HSEsol gives copper(II) tantalate(100) [P1̄] (3.6 Å slab) (remark: not the ground state) an electron affinity (EA) of 4.34 eV.
GGA-PBEsol gives a slab cut parallel to the (100) plane of Pd₃Pt₂Zn₂ (around 13 Å in thickness, indices relative to the ordered structure's axes) a work function of 4.87 eV.
HSE gives a neutral palladium-on-tantalum antisite defect in Pd₉Ta₂Te [P4/mmm] (24-atom simulation cell) (remark: doubtful) an electronic DOS in a window of about ±0.4 eV centered on the Fermi energy of 0.292 states/eV per atom.
HSE predicts that Na substituting for Ca in CaMgAsO4F [C2/c] (1 in 4) has a ΔE_sub of 5.86 eV.
r²SCAN predicts that a neutral Rb interstitial in Rb2Mn3Se4 [Ibam] (36-atom cell) (remark: not the ground state) has a cell spin magnetic moment of 59 Bohr magnetons and a largest single-site spin moment (m_max) of 4.480 Bohr magnetons.
GGA-PBEsol predicts that Cl substituting for Te in wurtzite MgTe [P63mc] (1 in 18) (remark: doubtful) has a cell spin magnetic moment of 0.249 Bohr magnetons and a largest single-site spin moment (m_max) of 0.006 Bohr magnetons.
GGA-PBEsol predicts that a neutral magnesium-site vacancy (site 1 of 3) in ordered Mg₀.₃₇₅Cd₀.₆₂₅Te [Pm] (relative to the pure elements, supercell of 32 atoms) (remark: doubtful) has an E_form of 3.66 eV.
r²SCAN predicts that the (110) surface of CrB-type YGe [Cmcm] (3.9 Å film) has an electronic DOS in a window of about ±0.2 eV centered on the Fermi energy of 1.072 states/eV per atom.